crystal  symmetry  case  functional  result
tetragonal PtCu2  I4/mmm  -  GGA-PBE  density ρ 13.50 g cm⁻³; average nearest-neighbor distance ⟨d_NN⟩ 2.556 Å; unit-cell parameter a 2.809 Å; lattice parameter c 10.05 Å; average nearest-neighbor distance at the 12-coordinate Cu site 2.654 Å
MnFePd3Ni3  Pmm2  +0.8% uniaxial strain along [001]  GGA-PBEsol  d_max from Pd to its first coordination shell 2.664 Å; strain averaged over the two transverse directions -0.300 %
CoRu3Si4  Pm  on the lattice of CoNi3Si4  r²SCAN  near-Fermi-level density of states (DOS, window half-width ≈ 0.2 eV) 0.569 states/eV per atom
trigonal In2AlPAs2  P3m1  -  WC  conduction-band effective mass 0.04 m_e